Computed values

crystal  case  functional  remark  initial-state O 1s binding-energy shift (relative to its element's mean in the defect-free film) [eV]  initial-state O 1s binding-energy shift (relative to the same atom without the defect) [eV]
a-In–Ga–Zn–O with cation ratio In:Ga:Zn = 1:1:2  O atom (bonded to 1 In, 1 Ga and 3 Zn; to 1 Ga and 3 Zn without the defect; 3.08 Å from the defect) at an O vacancy (charge +2; the missing O was bonded to 2 Ga and 1 Zn; nearest metals Ga at 1.7 Å, Zn at 1.9 Å, Ga at 1.9 Å, Zn at 3.3 Å and In at 3.3 Å)  r²SCAN  not checked against measurements; a learned potential made the glass; the structure isn't a minimum in HSE06; includes a lasting rearrangement of the glass; without the cell's charged background, about 0.2 eV higher per unit of positive charge; with the core hole its sign may differ  0.34  0.42
amorphous In-Ga-Zn oxide (In:Ga:Zn = 1:2:1)  O atom (bonded to 1 In and 2 Ga; 3.47 Å from the defect) at interstitial H (charge -1; as a hydroxyl; nearest metals Zn at 2.5 Å, Zn at 2.5 Å, Zn at 2.5 Å, Ga at 3.2 Å and Ga at 3.2 Å)  r²SCAN  not checked against measurements; a learned potential made the glass; metals trap two of the electrons, and in HSE06 such forms are almost never as stable as charge +1; includes a lasting rearrangement of the glass; without the cell's charged background, about 0.2 eV higher per unit of positive charge; with the core hole its sign may differ  0.50  0.09
low-density amorphous InGaZnO4 (5.24 g/cm³)  O atom (bonded to 2 Ga and 1 Zn; 3.14 Å from the defect) at an O vacancy holding one H (charge -1; as H on metal; the missing O was bonded to 2 In, 1 Ga and 1 Zn; nearest metals Zn at 1.8 Å, Ga at 1.9 Å, In at 2.0 Å, In at 2.6 Å and In at 3.8 Å)  r²SCAN  not checked against measurements; a learned potential made the glass; it may ionize in a larger cell; metals trap two of the electrons, and in HSE06 such forms are almost never as stable as charge +1; without the cell's charged background, about 0.2 eV higher per unit of positive charge; with the core hole its sign may differ  -0.01  -0.19
amorphous In-Ga oxide (In:Ga = 1:1)  O atom (bonded to 2 In and 1 Ga; to 3 In and 1 Ga without the defect; 3.11 Å from the defect) at an O vacancy (charge +2; the missing O was bonded to 1 In and 3 Ga; nearest metals In at 2.0 Å, Ga at 2.3 Å, Ga at 2.5 Å, Ga at 2.6 Å and Ga at 2.9 Å)  r²SCAN  not checked against measurements; a learned potential made the glass; without the cell's charged background, about 0.2 eV higher per unit of positive charge; with the core hole its sign may differ  0.05  -0.40
amorphous In-Ga-Zn oxide (In:Ga:Zn = 3:1:2)  O atom (bonded to 4 Zn; 3.54 Å from the defect) at an O vacancy (charge +2; the missing O was bonded to 2 In and 2 Zn; nearest metals Zn at 1.9 Å, In at 2.2 Å, In at 2.3 Å, Zn at 2.5 Å and In at 3.6 Å)  r²SCAN  not checked against measurements; a learned potential made the glass; without the cell's charged background, about 0.2 eV higher per unit of positive charge; with the core hole its sign may differ  0.26  -0.17
a-In–Ga–Zn–O with cation ratio In:Ga:Zn = 1:4:1  O atom (bonded to 1 In and 2 Ga; 2.61 Å from the defect) at an O vacancy (charge 0; the missing O was bonded to 1 In and 1 Ga; nearest metals Ga at 1.6 Å, In at 1.7 Å, Ga at 2.8 Å, Zn at 3.0 Å and Ga at 3.7 Å)  r²SCAN  not checked against measurements; a learned potential made the glass; with the core hole its sign may differ  0.07  0.27
a-In–Ga–Zn–O with cation ratio In:Ga:Zn = 1:3:6  O atom (bonded to 1 Ga and 3 Zn; 3.24 Å from the defect) at interstitial H (charge +1; as a hydroxyl; nearest metals Zn at 2.4 Å, Zn at 2.5 Å, Zn at 2.7 Å, Ga at 2.9 Å and In at 2.9 Å)  r²SCAN  not checked against measurements; a learned potential made the glass; without the cell's charged background, about 0.2 eV higher per unit of positive charge; with the core hole its sign may differ  -0.38  0.05
a-GaZnO (Ga:Zn = 1:1)  O atom (bonded to 1 Ga and 3 Zn; 3.98 Å from the defect) at interstitial H (charge -1; as a hydroxyl; nearest metals Ga at 2.4 Å, Ga at 2.5 Å, Zn at 2.5 Å, Ga at 2.7 Å and Ga at 2.9 Å)  r²SCAN  not checked against measurements; a learned potential made the glass; metals trap two of the electrons, and in HSE06 such forms are almost never as stable as charge +1; includes a lasting rearrangement of the glass; without the cell's charged background, about 0.2 eV higher per unit of positive charge; with the core hole its sign may differ  -0.60  -0.10